{"formula": "trigonal Ag2Li", "sg": "P-3m1", "xc": "PET-OMat-S (machine-learned potential)", "bulk modulus [GPa]": 57}
{"formula": "rhombohedral V2Ti2HfN5", "sg": "R3m", "xc": "MACE-MPA-0 (machine-learned potential)", "bulk modulus [GPa]": 239}
{"formula": "MoRh3", "sg": "Pm-3m", "xc": "r2SCAN", "bulk modulus [GPa]": 294}
{"formula": "B2 AlIr", "xc": "MACE-MPA-0 (machine-learned potential)", "bulk modulus [GPa]": 266}